| Crystal | Space group | Functional | Result |
|---|---|---|---|
| CaAgAs | P-6m2 | r²SCAN | density of states within about 0.2 eV of the Fermi energy 0.178 states/eV per atom; average Fermi velocity 3.941 10⁵ m/s; GH 25.76 GPa; Hill Young's modulus EH 67.60 GPa; E − E(P63mc) 74.08 meV atom⁻¹; isotropic Poisson ratio (VRH) 0.312 |
| scandium bismuth aluminum oxide (ScBi3Al2O9) | C2/m, monoclinic | PBEsol | mass density 8.296 g/cc; mean nearest-neighbour distance 2.004 Å; a-axis lattice constant 16.23 Å; lattice parameter b 5.423 Å; length of lattice vector c 3.957 Å; lattice parameter β (conventional cell) 90.41 degrees |